compound, space group, functional, average volume per atom [Å^3/atom]
LiZn₂GaO₄ (lithium zinc gallium oxide), "I-42m, #121", GGA-PBEsol, 11.3